tetragonal CuLaSi3 (I4mm, No. 107) was studied in DFT-r2SCAN, where its ω_log (r2SCAN) equals 17.1 meV, its r2SCAN London penetration depth λL in the clean limit equals 45 nm, its clean-limit coherence length (r2SCAN) equals 139 nm, its r2SCAN superconducting gap anisotropy on the Fermi surface equals 43 % and its r2SCAN-calculated λ × mean-squared phonon energy equals 357 meV².
trigonal Hf6Te2S (P-3m1, No. 164) was studied in DFT-r2SCAN, where its ω_log (r2SCAN) equals 11.1 meV and its λ × mean-squared phonon energy equals 36 meV².
Within DFT-r2SCAN, hexagonal TaZrB4 (P6/mmm, No. 191) is found to have an ω_log (r2SCAN) of 36.0 meV, a r2SCAN London penetration depth λL in the clean limit of 32 nm, a clean-limit coherence length (r2SCAN) of 1904 nm and a r2SCAN-calculated λ × mean-squared phonon energy of 1066 meV².
rhombohedral ordered Hf0.5Ti0.5N (R-3m, No. 166) was studied in DFT-r2SCAN, where its ω_log (r2SCAN) equals 26.7 meV, its clean-limit London penetration depth equals 37 nm, its clean-limit coherence length (r2SCAN) equals 51 nm, its r2SCAN superconducting gap anisotropy on the Fermi surface equals 49 % and its r2SCAN-calculated λ × mean-squared phonon energy equals 1079 meV².
AlB2-type ScB2 (P6/mmm) was studied in DFT-r2SCAN, where its ω_log (r2SCAN) equals 53.5 meV, its r2SCAN London penetration depth λL in the clean limit equals 41 nm, its clean-limit coherence length (r2SCAN) equals 6555 nm and its r2SCAN-calculated λ × mean-squared phonon energy equals 1171 meV².
hexagonal Mo2Zr2SiC3 (P6_3/mmc, No. 194) was studied in DFT-r2SCAN, where its ω_log (r2SCAN) equals 16.6 meV, its r2SCAN London penetration depth λL in the clean limit equals 101 nm, its clean-limit coherence length (r2SCAN) equals 9 nm, its r2SCAN superconducting gap anisotropy on the Fermi surface equals 22 % and its r2SCAN-calculated λ × mean-squared phonon energy equals 941 meV².
Within DFT-r2SCAN, ZrAs (Fm-3m) is found to have an ω_log (r2SCAN) of 12.5 meV, a r2SCAN London penetration depth λL in the clean limit of 45 nm, a clean-limit coherence length (r2SCAN) of 72 nm, a r2SCAN superconducting gap anisotropy on the Fermi surface of 68 %, a r2SCAN-calculated λ × mean-squared phonon energy of 196 meV² and a depairing critical current density in the clean limit of 70 MA/cm².
ZrTi2Nb4In (P4/mmm) was studied in DFT-r2SCAN, where its ω_log (r2SCAN) equals 15.1 meV, its r2SCAN London penetration depth λL in the clean limit equals 61 nm, its clean-limit coherence length (r2SCAN) equals 28 nm, its r2SCAN superconducting gap anisotropy on the Fermi surface equals 43 % and its r2SCAN-calculated λ × mean-squared phonon energy equals 278 meV².
cubic NiLi2Si (F-43m, No. 216) was studied in DFT-r2SCAN, where its ω_log (r2SCAN) equals 24.0 meV, its r2SCAN London penetration depth λL in the clean limit equals 33 nm, its clean-limit coherence length (r2SCAN) equals 4558 nm, its r2SCAN-calculated λ × mean-squared phonon energy equals 334 meV² and its depairing critical current density in the clean limit equals 2 MA/cm².
Within DFT-r2SCAN, tetragonal Cu3GeSe4 (I-42m, No. 121) is found to have an ω_log (r2SCAN) of 12.0 meV and a λ × mean-squared phonon energy of 73 meV².
Within DFT-r2SCAN, Y2PaRh2 (C2/c) is found to have an ω_log (r2SCAN) of 7.3 meV, a r2SCAN London penetration depth λL in the clean limit of 115 nm, a clean-limit coherence length (r2SCAN) of 47 nm, a r2SCAN superconducting gap anisotropy on the Fermi surface of 63 % and a r2SCAN-calculated λ × mean-squared phonon energy of 83 meV².
orthorhombic AgMg2B3 (Cmcm, No. 63) was studied in DFT-r2SCAN, where its ω_log (r2SCAN) equals 39.5 meV, its r2SCAN London penetration depth λL in the clean limit equals 43 nm, its clean-limit coherence length (r2SCAN) equals 1182 nm, its r2SCAN superconducting gap anisotropy on the Fermi surface equals 114 % and its r2SCAN-calculated λ × mean-squared phonon energy equals 1314 meV².